First-principles data

Calculations on a 180° domain wall on the (100) plane of Pca2_1 HfO2 (tetragonal mode keeps its sign, polar-layer registry shifted by half a unit cell, lattice strain of -1.5% in a and 0% in b, normal to the polar direction) with r2SCAN+rVV10 yield a mean Hf bond length in the bulk-like region of a domain of 2.136 angstrom, an average bond length of Hf at the domain wall of 2.144 angstrom and an average bond distance around Hf in the transition state of domain-wall migration of 2.148 angstrom.